## U2YK3S6 in No. 12
r²SCAN+rVV10 results
on-site magnetic moment m_Y: 0.05 Bohr magnetons
on-site magnetic moment m_U: 2.57 Bohr magnetons

## MnPt6Sn in P4/mmm
r2SCAN results
on-site magnetic moment m_Mn: 4.14 Bohr magnetons

## ScGdBa3S6 in No. 167
r²SCAN+rVV10 results
on-site magnetic moment m_Gd: 6.97 Bohr magnetons

## V2Ru3Ga in P4/mmm
r2SCAN results
on-site magnetic moment m_V: 0.42 Bohr magnetons